Computed values

formula  space group  system  method  remark  result
trigonal Cr6O  P-31m  -  HSE06  -  density of states within about 0.2 eV of the Fermi level 0.374 states/eV per atom
Y2NiAg  Amm2  +2.25% shear strain between [001] and [100]  r²SCAN+rVV10  -  density of states within about 0.2 eV of the Fermi level 0.628 states/eV per atom; mean Fermi velocity 4.145 10⁵ m/s; energy relative to the unstrained cell 0.932 meV/atom; shear stress 0.596 GPa
orthorhombic MoGe  Cmcm  -  revTPSS  -  density of states within about 0.2 eV of the Fermi level 0.541 states/eV per atom; mean Fermi velocity 3.412 10⁵ m/s
1T-PtSe2  P-3m1  +1.5% shear strain between [11-20] and [0001]  LDA  doubtful: it relaxed to a cell whose proportions differ from the given one's by over 8%  density of states within about 0.2 eV of the Fermi level 0.276 states/eV per atom; mean Fermi velocity 4.738 10⁵ m/s; energy relative to the unstrained cell 0.677 meV/atom; shear stress 0.734 GPa
rhombohedral RbCO3  R-3c  -2.4% biaxial strain parallel to (11-20)  r²SCAN+SOC  doubtful: the average over energy may be far from the value at the Fermi level itself, and can even change the other way  density of states within about 0.2 eV of the Fermi level 1.101 states/eV per atom
A15 V3Ir  -  +1.5% axial strain in the [001] direction  BEEF-vdW  -  density of states within about 0.2 eV of the Fermi level 0.688 states/eV per atom; energy relative to the unstrained cell 3.542 meV/atom; uniaxial stress, positive in tension 5.662 GPa
Ba2AgAuAs2  P-6m2  -  OFR2  -  density of states within about 0.2 eV of the Fermi level 0.026 states/eV per atom
tetragonal TaCu2Zn3  P4/mmm  -  M06-SX  -  density of states within about 0.2 eV of the Fermi level 0.230 states/eV per atom
CuNb2S5O  P1  +1.5% uniaxial strain along [010]  r2SCAN  -  density of states within about 0.2 eV of the Fermi level 0.277 states/eV per atom; energy relative to the unstrained cell 0.788 meV/atom; uniaxial stress, positive in tension 0.766 GPa
NiCu2In4  R-3m  -  r2SCAN  -  density of states within about 0.2 eV of the Fermi level 0.415 states/eV per atom
HfTaGa  P4/nmm  -  PBEsol  -  density of states within about 0.2 eV of the Fermi level 0.740 states/eV per atom; Drude plasma energy (mean over directions) 4.736 eV; Drude plasma energy (in the basal plane) 5.251 eV; Drude plasma energy (along c) 3.486 eV; resistivity times mean free path, ρλ (mean over directions) 11.02 10⁻¹⁶ Ω m²; resistivity times mean free path, ρλ (in the basal plane) 9.113 10⁻¹⁶ Ω m²
tetragonal CaCoAlSi2  I-4m2  -  LDA  -  density of states within about 0.2 eV of the Fermi level 0.543 states/eV per atom
orthorhombic V2Ni  Fmmm  -  HSE06  -  density of states within about 0.2 eV of the Fermi level 0.680 states/eV per atom; mean Fermi velocity 4.513 10⁵ m/s
trigonal Mg2Y2LuIn  P-3m1  -0.75% biaxial strain parallel to (0001)  BLYP  -  density of states within about 0.2 eV of the Fermi level 0.854 states/eV per atom; energy relative to the unstrained cell 1.152 meV/atom; mean in-plane stress, positive in tension -0.899 GPa
rhombohedral V2PdN  R-3m  -  r2SCAN  -  density of states within about 0.2 eV of the Fermi level 0.803 states/eV per atom; mean Fermi velocity 3.482 10⁵ m/s; Drude plasma energy (mean over directions) 5.144 eV; Drude plasma energy (in the basal plane) 5.679 eV; resistivity times mean free path, ρλ (mean over directions) 7.156 10⁻¹⁶ Ω m²; resistivity times mean free path, ρλ (in the basal plane) 5.865 10⁻¹⁶ Ω m²
LiBaTlSb2  I-4m2  -  WC  -  density of states within about 0.2 eV of the Fermi level 0.177 states/eV per atom
Ag4OBrI  I4mm  on the lattice of Na4OBrI  LDA  -  density of states within about 0.2 eV of the Fermi level 0.332 states/eV per atom
trigonal In2BP2Sb  P3m1  -  r2SCAN  doubtful  density of states within about 0.2 eV of the Fermi level 0.170 states/eV per atom
orthorhombic SnGe7  Pmm2  -  EV93  -  density of states within about 0.2 eV of the Fermi level 0.010 states/eV per atom
tetragonal Hf2VAu  P4/mmm  -  HSE06  doubtful: the average over energy may be far from the value at the Fermi level itself, and can even change the other way  density of states within about 0.2 eV of the Fermi level 0.805 states/eV per atom
tetragonal Sc2HfZnN  P4/mmm  -  PBEsol  -  density of states within about 0.2 eV of the Fermi level 0.365 states/eV per atom; shear modulus (Hill average) 98.31 GPa; Young's modulus (Hill average) 236.2 GPa; elastic constant C11 265.7 GPa; elastic constant C12 48.86 GPa; elastic constant C13 59.49 GPa
W3Mo  Cmmm  on the lattice of W3Cr  r²SCAN-L  -  density of states within about 0.2 eV of the Fermi level 0.465 states/eV per atom; mean Fermi velocity 7.820 10⁵ m/s
tetragonal Sc2CoAg  P4/mmm  6 GPa  HSE06  -  density of states within about 0.2 eV of the Fermi level 0.519 states/eV per atom; spin polarisation near the Fermi level 10.05 %; largest spin moment on one atom 1.643 μB
tetragonal Ni5InP  P4/mmm  -  r²SCAN+rVV10  -  density of states within about 0.2 eV of the Fermi level 0.204 states/eV per atom